Relaxed structures from a DFT study of Mn on Si's site in SiC (F-43m)

They can include metastable forms and reference structures, such as a clean host or a free molecule. Learned potentials proposed many of the starting structures, and made any amorphous part.

A periodic cell (C108MnSi107, charge +1, net moment 2 μB), relaxed in HSE06:
216
Lattice="0 13.0701 0 -13.0701 0 0 0 0 13.0701" pbc="T T T"
Si -8.707 0 -0.001
Si -4.363 0 -0.001
Mn 0 0 -0.001
Si -6.535 2.18 -0.001
Si -2.192 2.192 0.022
Si -4.36 4.359 0.002
Si 0 4.363 -0.001
Si -10.89 6.535 -0.001
Si -6.535 6.535 -0.001
Si -2.18 6.535 -0.001
Si -8.711 8.71 0.002
Si 0 8.707 -0.001
Si -10.878 10.878 0.022
Si -6.535 10.89 -0.001
C -11.966 1.104 1.103
C -7.624 1.089 1.088
C -3.274 1.092 1.091
C -9.804 3.266 1.089
C -5.447 3.268 1.089
C -1.092 3.273 1.091
C -11.981 5.446 1.088
C -7.625 5.445 1.089
C -3.269 5.447 1.089
C -9.802 7.623 1.089
C -5.446 7.624 1.089
C -1.089 7.624 1.088
C -11.978 9.796 1.091
C -7.623 9.801 1.089
C -3.266 9.804 1.089
C -9.797 11.978 1.091
C -5.446 11.981 1.088
C -1.104 11.966 1.103
Si -6.535 0 2.179
Si -2.192 0.023 2.191
Si -8.711 2.178 2.177
Si -4.365 2.184 2.183
Si -0.023 2.192 2.191
Si -10.892 4.359 2.177
Si -6.536 4.358 2.179
Si -2.184 4.365 2.183
Si -8.712 6.534 2.179
Si -4.358 6.536 2.179
Si 0 6.535 2.179
Si -10.886 8.705 2.183
Si -6.534 8.712 2.179
Si -2.178 8.711 2.177
Si -13.047 10.878 2.191
Si -8.705 10.886 2.183
Si -4.359 10.892 2.177
Si -10.878 13.047 2.191
C -9.804 1.089 3.266
C -5.447 1.089 3.268
C -1.092 1.092 3.273
C -11.981 3.266 3.266
C -7.626 3.267 3.266
C -3.269 3.268 3.268
C -9.803 5.444 3.266
C -5.446 5.446 3.267
C -1.09 5.447 3.268
C -11.981 7.623 3.268
C -7.624 7.624 3.267
C -3.267 7.625 3.266
C -9.802 9.801 3.268
C -5.445 9.803 3.266
C -1.089 9.804 3.266
C -11.978 11.978 3.273
C -7.623 11.98 3.268
C -3.266 11.981 3.266
Si -4.36 0.003 4.359
Si 0 0 4.362
Si -10.892 2.178 4.358
Si -6.536 2.179 4.357
Si -2.184 2.184 4.364
Si -8.713 4.357 4.356
Si -4.359 4.359 4.358
Si -0.003 4.359 4.359
Si -10.891 6.534 4.357
Si -6.535 6.535 4.357
Si -2.18 6.536 4.357
Si -13.067 8.71 4.359
Si -8.711 8.711 4.358
Si -4.357 8.713 4.356
Si -10.886 10.886 4.364
Si -6.534 10.89 4.357
Si -2.178 10.892 4.358
Si -8.711 13.067 4.359
C -11.981 1.089 5.445
C -7.625 1.089 5.445
C -3.269 1.089 5.447
C -9.803 3.267 5.444
C -5.446 3.267 5.446
C -1.09 3.268 5.447
C -11.981 5.445 5.445
C -7.624 5.445 5.445
C -3.268 5.446 5.446
C -9.802 7.624 5.446
C -5.446 7.624 5.445
C -1.089 7.624 5.445
C -11.981 9.801 5.447
C -7.624 9.802 5.446
C -3.267 9.803 5.444
C -9.802 11.98 5.447
C -5.446 11.981 5.445
C -1.089 11.981 5.445
Si -10.89 0 6.534
Si -6.535 0 6.534
Si -2.18 0 6.534
Si -8.712 2.179 6.533
Si -4.358 2.179 6.535
Si 0 2.18 6.534
Si -10.891 4.358 6.533
Si -6.535 4.357 6.534
Si -2.18 4.358 6.535
Si -8.713 6.535 6.534
Si -4.358 6.535 6.534
Si 0 6.535 6.534
Si -10.891 8.712 6.535
Si -6.535 8.712 6.534
Si -2.18 8.712 6.533
Si -8.712 10.89 6.535
Si -4.358 10.89 6.533
Si 0 10.89 6.534
C -9.802 1.089 7.622
C -5.446 1.089 7.624
C -1.089 1.089 7.624
C -11.981 3.268 7.622
C -7.624 3.267 7.623
C -3.267 3.267 7.625
C -9.802 5.446 7.623
C -5.446 5.445 7.624
C -1.089 5.445 7.624
C -11.981 7.624 7.624
C -7.624 7.624 7.624
C -3.268 7.624 7.623
C -9.803 9.803 7.625
C -5.446 9.802 7.623
C -1.09 9.801 7.622
C -11.981 11.981 7.624
C -7.625 11.981 7.624
C -3.269 11.98 7.622
Si -8.711 0.003 8.71
Si 0 0 8.707
Si -10.886 2.184 8.705
Si -6.534 2.179 8.711
Si -2.178 2.178 8.71
Si -13.067 4.359 8.71
Si -8.711 4.359 8.711
Si -4.357 4.357 8.712
Si -10.891 6.536 8.711
Si -6.535 6.535 8.712
Si -2.18 6.534 8.711
Si -8.713 8.713 8.712
Si -4.359 8.711 8.711
Si -0.003 8.71 8.71
Si -10.892 10.892 8.71
Si -6.536 10.89 8.711
Si -2.184 10.886 8.705
Si -4.36 13.067 8.71
C -11.978 1.092 9.796
C -7.623 1.089 9.801
C -3.266 1.089 9.803
C -9.802 3.268 9.801
C -5.445 3.267 9.802
C -1.089 3.266 9.803
C -11.981 5.447 9.801
C -7.624 5.446 9.802
C -3.267 5.444 9.802
C -9.803 7.625 9.802
C -5.446 7.624 9.802
C -1.09 7.623 9.801
C -11.981 9.803 9.803
C -7.626 9.803 9.802
C -3.269 9.801 9.801
C -9.804 11.981 9.803
C -5.447 11.98 9.801
C -1.092 11.978 9.796
Si -10.878 0.023 10.877
Si -6.535 0 10.89
Si -13.047 2.192 10.877
Si -8.705 2.184 10.886
Si -4.359 2.178 10.891
Si -10.886 4.365 10.886
Si -6.534 4.358 10.89
Si -2.178 4.359 10.891
Si -8.712 6.536 10.89
Si -4.358 6.534 10.89
Si 0 6.535 10.89
Si -10.892 8.711 10.891
Si -6.536 8.712 10.89
Si -2.184 8.705 10.886
Si -8.711 10.892 10.891
Si -4.365 10.886 10.886
Si -0.023 10.878 10.877
Si -2.192 13.047 10.877
C -9.797 1.092 11.977
C -5.446 1.089 11.98
C -1.104 1.104 11.965
C -11.978 3.273 11.977
C -7.623 3.268 11.98
C -3.267 3.266 11.98
C -9.802 5.447 11.98
C -5.446 5.445 11.98
C -1.089 5.446 11.98
C -11.981 7.624 11.98
C -7.625 7.624 11.98
C -3.269 7.623 11.98
C -9.804 9.803 11.98
C -5.447 9.801 11.98
C -1.092 9.796 11.977
C -11.966 11.966 11.965
C -7.624 11.981 11.98
C -3.274 11.978 11.977
Si -10.878 2.192 13.046
Si -2.192 10.878 13.046
Si -8.711 4.359 13.066
Si -4.36 8.71 13.066

A periodic cell (C108MnSi107, net moment 3 μB), relaxed in HSE06:
216
Lattice="0 13.0701 0 -13.0701 0 0 0 0 13.0701" pbc="T T T"
Si -10.9 2.208 0.003
Si -2.177 2.179 -0.001
Si -8.711 4.361 0.002
Si -4.356 4.356 0.001
Si -0.005 4.368 0.004
Si -10.892 6.535 0.003
Si -6.531 6.533 0.002
Si -2.182 6.537 0.002
Si -8.708 8.702 0.004
Si -4.357 8.714 0.001
Si -0.002 8.708 0.002
Si -10.884 10.862 0.004
Si -6.536 10.891 -0.001
C -11.978 1.093 1.082
C -7.628 1.091 1.084
C -3.267 1.089 1.087
C -9.803 3.282 1.099
C -5.446 3.266 1.089
C -1.09 3.269 1.089
C -7.621 5.447 1.092
C -3.269 5.445 1.09
C -11.983 5.45 1.095
C -9.8 7.619 1.095
C -5.445 7.625 1.09
C -1.092 7.623 1.092
C -11.98 9.788 1.099
C -7.624 9.801 1.089
C -3.267 9.804 1.089
C -9.806 11.976 1.083
C -5.447 11.981 1.087
C -1.085 11.979 1.085
Si -10.892 0 2.172
Si -6.537 0 2.176
Si -2.176 0 2.176
Si -8.716 2.181 2.177
Si -4.356 2.177 2.177
Si 0 2.179 2.176
Si -10.893 4.363 2.185
Si -6.534 4.355 2.179
Si -2.18 4.356 2.179
Si -8.711 6.533 2.182
Si -4.357 6.535 2.179
Si -0.002 6.537 2.182
Si -10.89 8.707 2.185
Si -6.534 8.714 2.179
Si -2.179 8.714 2.179
Si -13.067 10.889 2.177
Si -8.713 10.891 2.176
Si -4.357 10.893 2.177
C -9.803 1.088 3.265
C -5.447 1.088 3.266
C -1.088 1.089 3.266
C -11.982 3.267 3.268
C -7.623 3.266 3.267
C -3.268 3.266 3.267
C -9.801 5.447 3.271
C -5.445 5.445 3.267
C -1.091 5.445 3.268
C -11.982 7.623 3.271
C -7.622 7.625 3.268
C -3.268 7.625 3.267
C -9.802 9.803 3.268
C -5.445 9.804 3.267
C -1.09 9.804 3.267
C -11.98 11.982 3.265
C -7.625 11.981 3.266
C -3.267 11.981 3.266
Si -13.069 0 4.356
Si -8.715 0 4.356
Si -4.357 0 4.356
Si -10.892 2.177 4.356
Si -6.535 2.177 4.356
Si -2.178 2.177 4.356
Si -8.712 4.356 4.356
Si -4.357 4.356 4.356
Si -0.001 4.356 4.356
Si -10.892 6.535 4.356
Si -6.534 6.535 4.356
Si -2.18 6.535 4.356
Si -8.712 8.714 4.356
Si -4.357 8.714 4.356
Si -0.001 8.714 4.356
Si -10.892 10.893 4.356
Si -6.535 10.893 4.356
Si -2.178 10.893 4.356
C -11.98 1.088 5.447
C -7.625 1.089 5.446
C -3.267 1.088 5.446
C -9.802 3.267 5.444
C -5.445 3.266 5.445
C -1.09 3.266 5.445
C -11.982 5.447 5.441
C -7.622 5.445 5.444
C -3.268 5.445 5.445
C -9.801 7.623 5.441
C -5.445 7.625 5.445
C -1.091 7.625 5.444
C -11.982 9.803 5.444
C -7.623 9.804 5.445
C -3.268 9.804 5.445
C -9.803 11.982 5.447
C -5.447 11.981 5.446
C -1.088 11.981 5.446
Si -10.892 0 6.54
Si -6.537 0 6.536
Si -2.176 0 6.536
Si -13.067 2.181 6.535
Si -8.713 2.179 6.536
Si -4.357 2.177 6.535
Si -10.89 4.363 6.527
Si -6.534 4.356 6.533
Si -2.179 4.355 6.533
Si -8.711 6.537 6.53
Si -4.357 6.535 6.533
Si -0.002 6.533 6.53
Si -10.893 8.707 6.527
Si -6.534 8.714 6.533
Si -2.18 8.714 6.533
Si -8.716 10.889 6.535
Si -4.356 10.893 6.535
Si 0 10.891 6.536
C -9.806 1.094 7.629
C -5.447 1.089 7.625
C -1.085 1.091 7.628
C -11.98 3.282 7.613
C -7.624 3.269 7.623
C -3.267 3.266 7.623
C -5.445 5.445 7.622
C -1.092 5.447 7.62
C -9.8 5.451 7.617
C -11.983 7.619 7.618
C -7.621 7.623 7.62
C -3.269 7.625 7.622
C -9.803 9.788 7.613
C -5.446 9.804 7.623
C -1.09 9.801 7.623
C -11.978 11.976 7.63
C -7.628 11.979 7.628
C -3.266 11.981 7.625
Si -8.722 0.003 8.721
Si -4.357 0 8.714
Si -10.884 2.208 8.708
Si -6.536 2.179 8.713
Si -2.177 2.181 8.716
Si -8.708 4.368 8.708
Si -4.357 4.356 8.711
Si -0.002 4.361 8.71
Si -10.892 6.535 8.709
Si -6.531 6.537 8.71
Si -2.182 6.533 8.71
Si -8.711 8.708 8.711
Si -4.356 8.714 8.711
Si -0.005 8.702 8.708
Si -10.9 10.862 8.709
Si -6.536 10.889 8.716
Si -2.177 10.891 8.713
Si -13.061 13.068 8.721
C -7.63 1.094 9.805
C -3.265 1.088 9.803
C -12.006 1.174 9.777
C -9.797 3.291 9.797
C -5.445 3.267 9.801
C -1.1 3.282 9.803
C -3.272 5.447 9.801
C -11.983 5.45 9.8
C -7.618 5.451 9.8
C -9.8 7.62 9.8
C -5.441 7.623 9.801
C -1.095 7.619 9.8
C -11.986 9.778 9.797
C -7.613 9.788 9.803
C -3.268 9.803 9.801
C -9.777 11.896 9.777
C -5.448 11.982 9.803
C -1.083 11.976 9.805
Mn -10.892 0 10.891
Si -6.54 0 10.891
Si -2.173 0 10.891
Si -8.709 2.208 10.883
Si -4.357 2.177 10.891
Si -0.004 2.208 10.899
Si -10.892 4.369 10.891
Si -6.528 4.363 10.89
Si -2.185 4.363 10.892
Si -8.709 6.535 10.891
Si -4.357 6.535 10.891
Si -0.004 6.535 10.891
Si -10.892 8.701 10.891
Si -6.528 8.707 10.892
Si -2.185 8.707 10.89
Si -8.709 10.862 10.899
Si -4.357 10.893 10.891
Si -0.004 10.862 10.883
C -5.448 1.088 11.979
C -1.083 1.093 11.977
C -9.777 1.174 12.005
C -11.986 3.291 11.985
C -7.613 3.282 11.979
C -3.268 3.267 11.981
C -5.441 5.447 11.981
C -9.8 5.45 11.982
C -1.095 5.451 11.982
C -11.983 7.62 11.982
C -7.618 7.619 11.982
C -3.272 7.623 11.981
C -9.797 9.778 11.985
C -5.445 9.803 11.981
C -1.1 9.788 11.98
C -12.006 11.896 12.006
C -7.63 11.976 11.977
C -3.265 11.982 11.979
Si -13.061 0.002 13.061
Si -4.357 0 13.068
Si -6.536 2.181 13.066
Si -2.177 10.889 13.067
Si -8.722 13.067 13.061

A periodic cell (C108MnSi107, charge -1, net moment 4 μB), relaxed in HSE06:
216
Lattice="0 13.0701 0 -13.0701 0 0 0 0 13.0701" pbc="T T T"
Si -8.73 0 -0.001
Si -4.341 0 -0.001
Mn 0 0 -0.001
Si -10.91 2.185 0.011
Si -6.535 2.175 -0.001
Si -8.711 4.358 0.001
Si 0 4.358 -0.001
Si -10.89 6.535 -0.001
Si -6.535 6.535 -0.001
Si -2.18 6.535 -0.001
Si -4.359 8.711 0.001
Si 0 8.712 -0.001
Si -6.535 10.895 -0.001
Si -2.16 10.885 0.012
C -7.629 1.087 1.087
C -3.25 1.087 1.087
C -9.795 3.279 1.089
C -5.444 3.265 1.089
C -1.089 3.28 1.095
C -11.98 5.448 1.09
C -7.62 5.447 1.089
C -3.272 5.448 1.09
C -9.799 7.622 1.09
C -5.45 7.623 1.089
C -1.091 7.622 1.09
C -11.981 9.79 1.095
C -7.626 9.805 1.089
C -3.276 9.791 1.089
C -9.82 11.982 1.087
C -5.442 11.982 1.087
C -11.944 1.18 1.18
C -1.126 11.889 1.18
Si -10.91 0.012 2.185
Si -6.535 0 2.174
Si -13.066 2.198 2.197
Si -8.718 2.178 2.178
Si -4.347 2.173 2.173
Si -10.893 4.358 2.183
Si -6.534 4.354 2.177
Si -2.178 4.359 2.178
Si -8.711 6.534 2.178
Si -4.359 6.536 2.178
Si 0 6.535 2.179
Si -10.892 8.71 2.178
Si -6.537 8.716 2.177
Si -2.178 8.712 2.183
Si -8.724 10.897 2.173
Si -4.353 10.891 2.178
Si -0.004 10.872 2.197
Si -2.16 13.058 2.185
C -9.795 1.089 3.278
C -5.444 1.089 3.264
C -1.089 1.095 3.279
C -11.983 3.293 3.293
C -7.623 3.267 3.267
C -3.268 3.268 3.268
C -9.799 5.448 3.269
C -5.447 5.445 3.267
C -1.092 5.45 3.271
C -11.978 7.62 3.271
C -7.623 7.625 3.267
C -3.272 7.622 3.269
C -9.803 9.801 3.268
C -5.447 9.802 3.267
C -1.087 9.776 3.293
C -11.981 11.975 3.279
C -7.626 11.981 3.264
C -3.276 11.98 3.278
Si -8.711 0.001 4.358
Si 0 0 4.357
Si -10.893 2.183 4.357
Si -6.534 2.177 4.354
Si -2.178 2.178 4.359
Si -8.712 4.356 4.356
Si -4.357 4.356 4.355
Si 0 4.367 4.367
Si -10.89 6.534 4.358
Si -6.535 6.535 4.355
Si -2.181 6.536 4.358
Si -8.713 8.714 4.355
Si -4.359 8.714 4.356
Si 0 8.702 4.367
Si -10.892 10.892 4.359
Si -6.537 10.892 4.354
Si -2.178 10.887 4.357
Si -4.359 13.068 4.358
C -11.98 1.09 5.447
C -7.62 1.089 5.446
C -3.272 1.09 5.448
C -9.799 3.27 5.447
C -5.447 3.268 5.445
C -1.092 3.272 5.449
C -7.623 5.446 5.445
C -3.271 5.446 5.445
C -9.799 7.624 5.445
C -5.447 7.624 5.445
C -11.978 9.798 5.449
C -7.623 9.802 5.445
C -3.272 9.8 5.447
C -9.799 11.98 5.448
C -5.45 11.981 5.446
C -1.091 11.979 5.448
C -11.979 5.452 5.452
C -1.091 7.618 5.452
Si -10.89 0 6.534
Si -6.535 0 6.534
Si -2.18 0 6.534
Si -8.711 2.178 6.534
Si -4.359 2.178 6.535
Si 0 2.18 6.534
Si -10.89 4.358 6.534
Si -6.535 4.356 6.534
Si -2.181 4.358 6.535
Si -8.712 6.535 6.534
Si -4.358 6.535 6.534
Si 0 6.535 6.534
Si -10.89 8.711 6.535
Si -6.535 8.714 6.534
Si -2.181 8.711 6.534
Si -8.711 10.891 6.535
Si -4.359 10.891 6.534
Si 0 10.89 6.534
C -9.799 1.09 7.621
C -5.45 1.089 7.623
C -1.091 1.09 7.621
C -11.978 3.272 7.619
C -7.623 3.268 7.624
C -3.272 3.27 7.622
C -9.799 5.446 7.623
C -5.447 5.446 7.623
C -1.091 5.452 7.617
C -11.979 7.618 7.617
C -7.623 7.624 7.623
C -3.271 7.624 7.623
C -9.799 9.8 7.622
C -5.447 9.802 7.624
C -1.092 9.798 7.62
C -11.98 11.979 7.621
C -7.62 11.981 7.623
C -3.272 11.98 7.621
Si -4.359 0.001 8.711
Si 0 0 8.712
Si -10.892 2.178 8.71
Si -6.537 2.177 8.715
Si -2.178 2.183 8.712
Si -8.713 4.356 8.714
Si -4.359 4.356 8.713
Si 0 4.367 8.702
Si -10.89 6.536 8.711
Si -6.535 6.535 8.713
Si -2.181 6.534 8.711
Si -8.712 8.714 8.713
Si -4.357 8.714 8.714
Si 0 8.702 8.702
Si -10.893 10.887 8.712
Si -6.534 10.892 8.715
Si -2.178 10.892 8.71
Si -8.711 13.068 8.711
C -11.981 1.095 9.79
C -7.626 1.089 9.805
C -3.276 1.089 9.79
C -9.803 3.268 9.801
C -5.447 3.267 9.802
C -1.087 3.293 9.776
C -11.978 5.45 9.798
C -7.623 5.445 9.802
C -3.272 5.448 9.8
C -9.799 7.622 9.8
C -5.447 7.625 9.802
C -1.092 7.62 9.798
C -11.983 9.776 9.776
C -7.623 9.802 9.802
C -3.268 9.801 9.801
C -9.795 11.98 9.79
C -5.444 11.981 9.805
C -1.089 11.975 9.79
Si -6.535 0 10.895
Si -2.16 0.012 10.884
Si -8.724 2.173 10.896
Si -4.353 2.178 10.891
Si -0.004 2.198 10.871
Si -10.892 4.359 10.891
Si -6.537 4.354 10.892
Si -2.178 4.358 10.886
Si -8.711 6.536 10.891
Si -4.359 6.534 10.891
Si 0 6.535 10.889
Si -10.893 8.712 10.886
Si -6.534 8.716 10.892
Si -2.178 8.71 10.891
Si -13.066 10.872 10.872
Si -8.718 10.892 10.891
Si -4.347 10.897 10.896
Si -10.91 13.058 10.884
C -1.126 1.18 11.889
C -11.944 11.89 11.889
C -9.82 1.087 11.982
C -5.442 1.087 11.982
C -11.981 3.28 11.974
C -7.626 3.265 11.98
C -3.276 3.279 11.98
C -9.799 5.448 11.979
C -5.45 5.447 11.98
C -1.091 5.448 11.979
C -11.98 7.622 11.979
C -7.62 7.623 11.98
C -3.272 7.622 11.979
C -9.795 9.791 11.98
C -5.444 9.805 11.98
C -1.089 9.79 11.974
C -7.629 11.982 11.982
C -3.25 11.982 11.982
Si -2.16 2.185 13.057
Si -4.359 4.358 13.068
Si -8.711 8.711 13.068
Si -10.91 10.885 13.057
